Rb2CdHf3O8 (R3m) was studied in r²SCAN, where its nearest neighbours (Hf–O) equals 2.08 Å, its nearest neighbours (Cd–O) equals 2.19 Å and its nearest neighbours (Rb–O) equals 2.78 Å.
AgPuF6 (#148) was studied in r²SCAN+U, where its nearest neighbours (Pu–F) equals 2.08 Å and its nearest neighbours (Ag–F) equals 2.35 Å.
K2PbPuCl8 (#47) was studied in r²SCAN+rVV10, where its nearest neighbours (Pu–Cl) equals 2.69 Å, its nearest neighbours (Pb–Cl) equals 2.95 Å and its nearest neighbours (K–Cl) equals 3.06 Å.
Within r²SCAN+rVV10, Sb3O4F (Cc) is found to have a nearest neighbours (Sb–O) of 1.96 Å and a nearest neighbours (Sb–F) of 2.05 Å.
Within r²SCAN, V6WMn2 (#12) is found to have a nearest neighbours (V–Mn) of 2.49 Å and a nearest neighbours (W–Mn) of 2.57 Å.
Within r²SCAN, Y2RhAgAl4 (Amm2) is found to have a nearest neighbours (Rh–Al) of 2.56 Å, a nearest neighbours (Ag–Al) of 2.63 Å, a nearest neighbours (Y–Rh) of 2.87 Å and a nearest neighbours (Y–Ag) of 2.93 Å.
Sc2V2Ge2N (I4/mmm) was studied in r²SCAN, where its nearest neighbours (V–N) equals 1.99 Å, its nearest neighbours (Sc–N) equals 2.23 Å and its nearest neighbours (V–Ge) equals 2.74 Å.
Within r²SCAN, Sc4RhIn3 (#123) is found to have a nearest neighbours (Sc–Rh) of 2.78 Å and a nearest neighbours (Sc–In) of 3.13 Å.